First-principles data

Q: What does rev-vdW-DF2 give for SnPbSTe in #31 (biaxial ε$_{∥}$ = -2%, (010) plane)?
A: The energy difference ΔE with respect to the unstrained lattice is 6.454 meV/atom and the mean in-plane stress σ$_{∥}$ (positive = tensile) is -1.688 GPa.

Q: What does PBE give for YSc$_{2}$AlN$_{4}$ in #119?
A: The cell volume per atom is 11.8 Å³ per atom.

Task: estimate the r²SCAN+rVV10 result for Hf4WC5 in R-3m.
Answer: calculated band gap E$_{g}$ 0.00 eV

Q: What does PBE give for Mn4P in Pm-3m (remark: not the ground state)?
A: The cell volume per atom is 16.0 Å³ per atom.

Q: What does PBEsol give for ordered PbS$_{0.5}$Se$_{0.5}$ in #156?
A: The electron effective mass m* is 0.28 m_0.

Task: estimate the LDA result for TaReS$_{2}$Te$_{2}$ in #187.
Answer: mean density of states in a window of roughly ±0.2 eV centred on E$_{F}$ 0.704 states/eV per atom

Q: What does PBE give for MoIr in #164?
A: The mean density of states in a window of roughly ±0.2 eV centred on E$_{F}$ is 0.794 states/eV per atom and the mean magnitude of the group velocity on the Fermi surface is 4.854 10⁵ m/s.

Q: What does HSEsol give for ordered MnSe$_{0.5}$Te$_{0.5}$ in #21?
A: The magnetic moment per atom is 0.00 Bohr magnetons per atom.